Relaxed structures from a DFT study of Si on Hf's site next to W on Hf's site in HfO2 (P21/c)

They can include metastable forms, forms that only their symmetry keeps from distorting, and reference structures, such as a clean host or a free molecule. Many lattices were held, and may come from another functional. Learned potentials proposed many of the starting structures, and made any amorphous part.

A supercell with the defect (30 Hf, 64 O, 1 Si and 1 W atoms, charge +1, net moment 1 μB), relaxed in r2SCAN:
96
Lattice="1.7293 0 -10.4475 9.3624 0 5.2101 -5.1136 -10.3633 0.0068" pbc="T T T"
O 2.115 -0.755 -9.974
Hf 0.46 -2.295 -9.262
Si -1.95 -10.219 -8.995
O 4.42 -0.861 -8.686
O -0.806 -6.103 -8.641
O 0.996 -9.041 -7.959
O 1.048 -3.904 -7.946
O 1.537 -6.532 -7.74
O 1.393 -1.436 -7.572
O -1.954 -9.621 -7.393
O 3.386 -4.27 -7.048
Hf -0.043 -5.417 -6.756
Hf 5.083 -5.37 -6.743
Hf 5.11 -0.238 -6.732
Hf 2.174 -7.963 -6.313
Hf 2.155 -2.827 -6.272
Hf 7.386 -2.78 -6.278
O -1.223 -6.972 -6.091
O 3.878 -1.673 -6.019
O 3.851 -6.816 -5.941
O 5.518 -8.794 -5.493
O 0.631 -9.114 -5.361
O 5.794 -3.889 -5.355
O 0.611 -3.956 -5.318
O 1.062 -6.461 -5.116
O 6.179 -6.416 -5.107
O 6.228 -1.242 -5.12
O 1.082 -1.29 -5.006
O -2.123 -8.785 -4.596
O 2.964 -8.617 -4.427
O 2.966 -3.511 -4.415
O 8.105 -3.423 -4.392
Hf -0.501 -7.583 -4.169
W 4.662 -7.575 -4.152
Hf -0.485 -2.358 -4.066
Hf 4.657 -2.373 -4.14
Hf -3.352 -10.156 -3.701
Hf 1.756 -10.127 -3.691
Hf 1.75 -4.997 -3.72
Hf 6.884 -4.938 -3.723
O -1.666 -6.11 -3.39
O 3.499 -6.13 -3.42
O 3.454 -0.916 -3.39
O 8.546 -0.865 -3.397
O 0.16 -9.021 -2.753
O 4.97 -8.81 -2.718
O 0.215 -3.869 -2.723
O 5.31 -3.851 -2.739
O 5.805 -6.51 -2.58
O 0.669 -6.51 -2.496
O 5.787 -1.331 -2.51
O 0.646 -1.321 -2.352
O -2.578 -9.428 -1.873
O 2.431 -9.511 -1.79
O 2.537 -4.327 -1.84
O 7.613 -4.323 -1.811
Hf -0.884 -5.392 -1.508
Hf 4.257 -5.423 -1.549
Hf 4.224 -0.206 -1.543
Hf 9.305 -0.221 -1.524
Hf 6.395 -8.035 -1.196
Hf 1.316 -7.982 -1.099
Hf 1.409 -2.851 -1.115
Hf 6.454 -2.8 -1.094
O -2.119 -6.883 -0.757
O 3.026 -6.875 -0.798
O 3.069 -1.71 -0.795
O 8.134 -1.701 -0.757
O -0.251 -9.091 -0.118
O 4.873 -9.117 -0.134
O 4.877 -3.939 -0.123
O -0.192 -3.826 -0.104
O 5.383 -6.464 0.06
O 0.203 -6.407 0.121
O 5.378 -1.257 0.118
O -3.089 -8.86 0.712
O 2.062 -8.631 0.803
O 2.109 -3.453 0.797
O 7.179 -3.473 0.809
Hf -1.331 -7.559 1.078
Hf 3.78 -7.546 1.062
Hf 3.859 -2.423 1.069
Hf 0.89 -10.132 1.522
Hf 6.012 -4.98 1.516
Hf 0.897 -4.942 1.532
O 2.6 -6.064 1.833
O 7.715 -0.851 1.861
O 4.452 -9.028 2.462
O 4.477 -3.849 2.5
O 4.917 -6.504 2.707
O 4.92 -1.328 2.757
O 1.601 -9.46 3.403
O 6.79 -4.284 3.408
Hf 8.466 -0.099 3.748
Hf 5.537 -7.983 4.091
O 7.422 -1.664 4.495

A supercell with the defect (30 Hf, 64 O, 1 Si and 1 W atoms, charge +1, net moment 1 μB), relaxed in HSE06:
96
Lattice="1.7293 0 -10.4475 9.3624 0 5.2101 -5.1136 -10.3633 0.0068" pbc="T T T"
O 2.105 -0.746 -9.949
Hf 0.454 -2.292 -9.256
Si -1.947 -10.218 -8.994
O 4.415 -0.869 -8.678
O -0.812 -6.114 -8.631
O 1.003 -9.045 -7.968
O 1.06 -3.908 -7.954
O 1.526 -6.534 -7.735
O 1.368 -1.448 -7.553
O -1.951 -9.615 -7.4
O 3.395 -4.258 -7.063
Hf -0.047 -5.419 -6.759
Hf 5.078 -5.372 -6.744
Hf 5.11 -0.242 -6.733
Hf 2.179 -7.962 -6.311
Hf 2.159 -2.831 -6.27
Hf 7.392 -2.781 -6.277
O -1.236 -6.958 -6.077
O 3.873 -1.664 -6.006
O 3.843 -6.805 -5.926
O 5.522 -8.781 -5.506
O 0.638 -9.113 -5.37
O 5.808 -3.888 -5.363
O 0.626 -3.959 -5.326
O 1.05 -6.465 -5.112
O 6.165 -6.415 -5.101
O 6.22 -1.243 -5.116
O 1.07 -1.292 -4.99
O -2.12 -8.792 -4.609
O 2.97 -8.624 -4.44
O 2.975 -3.523 -4.427
O 8.114 -3.432 -4.408
Hf -0.508 -7.584 -4.171
W 4.662 -7.574 -4.154
Hf -0.491 -2.356 -4.061
Hf 4.654 -2.372 -4.141
Hf -3.346 -10.154 -3.703
Hf 1.759 -10.125 -3.692
Hf 1.755 -5.001 -3.723
Hf 6.889 -4.938 -3.724
O -1.674 -6.122 -3.376
O 3.492 -6.144 -3.41
O 3.446 -0.927 -3.378
O 8.534 -0.877 -3.38
O 0.167 -9.023 -2.762
O 4.975 -8.798 -2.73
O 0.227 -3.872 -2.731
O 5.322 -3.852 -2.747
O 5.799 -6.508 -2.582
O 0.659 -6.508 -2.491
O 5.776 -1.329 -2.505
O 0.633 -1.322 -2.336
O -2.572 -9.417 -1.886
O 2.547 -4.322 -1.857
O 2.435 -9.498 -1.805
O 7.624 -4.308 -1.828
Hf 4.254 -5.426 -1.554
Hf -0.888 -5.394 -1.51
Hf 4.218 -0.207 -1.545
Hf 9.293 -0.223 -1.519
Hf 6.394 -8.034 -1.198
Hf 1.319 -7.981 -1.101
Hf 1.417 -2.859 -1.122
Hf 6.459 -2.801 -1.094
O 3.018 -6.864 -0.785
O 3.064 -1.705 -0.787
O -2.126 -6.874 -0.745
O 8.123 -1.686 -0.737
O -0.243 -9.088 -0.126
O 4.88 -9.116 -0.144
O 4.888 -3.937 -0.132
O -0.18 -3.822 -0.111
O 5.371 -6.465 0.061
O 0.192 -6.405 0.126
O 5.368 -1.259 0.123
O -3.084 -8.868 0.703
O 2.068 -8.643 0.787
O 2.12 -3.47 0.779
O 7.19 -3.487 0.792
Hf -1.332 -7.558 1.078
Hf 3.774 -7.545 1.061
Hf 3.856 -2.425 1.064
Hf 0.892 -10.131 1.52
Hf 6.016 -4.979 1.514
Hf 0.901 -4.94 1.531
O 2.59 -6.079 1.849
O 7.706 -0.861 1.876
O 4.462 -9.03 2.455
O 4.487 -3.854 2.489
O 4.908 -6.504 2.711
O 4.912 -1.33 2.762
O 1.606 -9.446 3.387
O 6.801 -4.269 3.392
Hf 8.46 -0.095 3.747
Hf 5.54 -7.982 4.089
O 7.416 -1.646 4.515

A supercell with the defect (30 Hf, 64 O, 1 Si and 1 W atoms, charge +1, net moment 1 μB), relaxed in PBEsol:
96
Lattice="1.7293 0 -10.4475 9.3624 0 5.2101 -5.1136 -10.3633 0.0068" pbc="T T T"
O 2.101 -0.764 -9.992
Hf 0.463 -2.291 -9.267
Si -1.97 -10.219 -8.986
O 4.414 -0.866 -8.681
O -0.807 -6.099 -8.64
O 0.999 -9.04 -7.954
O 1.048 -3.896 -7.943
O 1.536 -6.533 -7.742
O 1.412 -1.425 -7.585
O -1.946 -9.618 -7.374
O 3.385 -4.275 -7.047
Hf -0.04 -5.421 -6.755
Hf 5.084 -5.376 -6.742
Hf 5.114 -0.241 -6.73
Hf 2.173 -7.968 -6.312
Hf 2.155 -2.829 -6.275
Hf 7.382 -2.785 -6.28
O -1.224 -6.969 -6.088
O 3.881 -1.678 -6.019
O 3.854 -6.822 -5.938
O 5.517 -8.799 -5.485
O 0.635 -9.113 -5.355
O 5.795 -3.892 -5.353
O 0.612 -3.954 -5.316
O 1.064 -6.458 -5.119
O 6.181 -6.419 -5.107
O 6.23 -1.24 -5.122
O 1.084 -1.285 -5.017
O -2.124 -8.775 -4.589
O 2.971 -8.612 -4.422
O 2.966 -3.506 -4.414
O 8.106 -3.421 -4.393
Hf -0.496 -7.576 -4.165
W 4.666 -7.57 -4.15
Hf -0.481 -2.351 -4.067
Hf 4.66 -2.366 -4.14
Hf -3.353 -10.15 -3.701
Hf 1.758 -10.121 -3.69
Hf 1.749 -4.991 -3.722
Hf 6.883 -4.931 -3.724
O -1.667 -6.106 -3.389
O 3.499 -6.13 -3.424
O 3.455 -0.91 -3.393
O 8.547 -0.867 -3.396
O 0.161 -9.019 -2.748
O 4.977 -8.817 -2.718
O 0.215 -3.868 -2.722
O 5.311 -3.849 -2.737
O 5.799 -6.513 -2.586
O 0.668 -6.511 -2.499
O 5.788 -1.331 -2.513
O 0.647 -1.323 -2.363
O -2.58 -9.434 -1.868
O 2.438 -9.511 -1.79
O 2.539 -4.33 -1.842
O 7.613 -4.325 -1.811
Hf -0.883 -5.399 -1.508
Hf 4.258 -5.427 -1.548
Hf 4.226 -0.21 -1.542
Hf 9.313 -0.224 -1.524
Hf 6.393 -8.035 -1.192
Hf 1.314 -7.987 -1.099
Hf 1.407 -2.857 -1.117
Hf 6.453 -2.803 -1.094
O -2.119 -6.887 -0.757
O 3.025 -6.876 -0.799
O 3.067 -1.713 -0.796
O 8.136 -1.703 -0.759
O -0.251 -9.093 -0.114
O 4.873 -9.114 -0.131
O 4.877 -3.939 -0.122
O -0.193 -3.832 -0.104
O 5.382 -6.46 0.058
O 0.202 -6.409 0.121
O 5.377 -1.255 0.115
O -3.091 -8.854 0.716
O 2.063 -8.628 0.803
O 2.11 -3.454 0.795
O 7.181 -3.468 0.809
Hf -1.331 -7.557 1.08
Hf 3.782 -7.54 1.063
Hf 3.861 -2.419 1.069
Hf 0.889 -10.126 1.522
Hf 6.01 -4.973 1.516
Hf 0.894 -4.938 1.531
O 2.597 -6.062 1.834
O 7.715 -0.847 1.859
O 4.452 -9.026 2.465
O 4.476 -3.847 2.504
O 4.915 -6.504 2.705
O 4.917 -1.329 2.753
O 1.604 -9.461 3.406
O 6.789 -4.287 3.407
Hf 8.47 -0.105 3.748
Hf 5.533 -7.988 4.092
O 7.419 -1.669 4.49

A supercell with the defect (30 Hf, 64 O, 1 Si and 1 W atoms, charge +1, net moment 1 μB), relaxed in RPBE:
96
Lattice="1.7293 0 -10.4475 9.3624 0 5.2101 -5.1136 -10.3633 0.0068" pbc="T T T"
O -1.383 -8.843 -9.705
Hf 0.472 -2.295 -9.271
Si -1.978 -10.225 -8.983
O -0.792 -6.079 -8.663
O 4.421 -0.851 -8.699
O 0.985 -9.034 -7.945
O 1.031 -3.889 -7.933
O 1.552 -6.531 -7.746
O 1.452 -1.407 -7.61
O -1.954 -9.637 -7.362
O 3.37 -4.292 -7.021
Hf -0.04 -5.416 -6.751
Hf 5.088 -5.369 -6.743
Hf 5.109 -0.234 -6.731
Hf 2.171 -7.965 -6.31
Hf 2.152 -2.82 -6.276
Hf 7.382 -2.779 -6.278
O -1.199 -7 -6.118
O 3.865 -6.834 -5.96
O 3.892 -1.693 -6.038
O 5.51 -8.814 -5.47
O 0.621 -9.116 -5.346
O 0.594 -3.952 -5.307
O 5.781 -3.892 -5.346
O 1.077 -6.453 -5.121
O 6.2 -6.421 -5.114
O 6.245 -1.239 -5.126
O 1.1 -1.282 -5.03
O -2.131 -8.767 -4.573
O 2.952 -8.591 -4.396
O 2.95 -3.487 -4.391
O 8.091 -3.4 -4.365
Hf -0.493 -7.58 -4.164
W 4.666 -7.57 -4.148
Hf -0.477 -2.357 -4.072
Hf 4.662 -2.371 -4.14
Hf -3.357 -10.156 -3.697
Hf 1.758 -10.127 -3.686
Hf 1.746 -4.99 -3.714
Hf 6.883 -4.934 -3.722
O -1.651 -6.087 -3.414
O 3.508 -6.107 -3.44
O 3.469 -0.894 -3.412
O 8.572 -0.842 -3.428
O 0.152 -9.017 -2.739
O 4.978 -8.826 -2.715
O 0.197 -3.862 -2.711
O 5.296 -3.848 -2.729
O 5.811 -6.519 -2.591
O 0.681 -6.514 -2.501
O 5.804 -1.334 -2.518
O 0.665 -1.319 -2.374
O 2.425 -9.538 -1.758
O -2.588 -9.447 -1.849
O 7.588 -4.357 -1.778
O 2.519 -4.342 -1.807
Hf -0.881 -5.395 -1.504
Hf 4.259 -5.421 -1.546
Hf 4.23 -0.208 -1.541
Hf 9.326 -0.22 -1.533
Hf 6.398 -8.035 -1.193
Hf 1.314 -7.984 -1.094
Hf 1.397 -2.841 -1.104
Hf 6.452 -2.799 -1.092
O -2.106 -6.906 -0.776
O 3.04 -6.896 -0.819
O 3.084 -1.732 -0.817
O 8.162 -1.734 -0.795
O -0.264 -9.097 -0.106
O 4.861 -9.116 -0.124
O 4.861 -3.943 -0.112
O -0.21 -3.838 -0.094
O 5.403 -6.46 0.052
O 0.217 -6.41 0.117
O 5.392 -1.254 0.111
O 0.396 -0.775 0.429
O 2.044 -8.6 0.837
O 2.082 -3.418 0.831
O 7.161 -3.441 0.839
Hf -1.333 -7.563 1.082
Hf 3.787 -7.544 1.062
Hf 3.859 -2.421 1.073
Hf 0.888 -10.131 1.525
Hf 6.008 -4.979 1.518
Hf 0.892 -4.943 1.535
O 2.619 -6.032 1.806
O 7.735 -0.824 1.829
O 4.438 -9.024 2.473
O 4.463 -3.843 2.514
O 4.93 -6.508 2.7
O 4.929 -1.328 2.747
O 1.584 -9.492 3.437
O 6.769 -4.313 3.437
Hf 8.472 -0.105 3.748
Hf 5.532 -7.988 4.099
O 7.44 -1.7 4.459
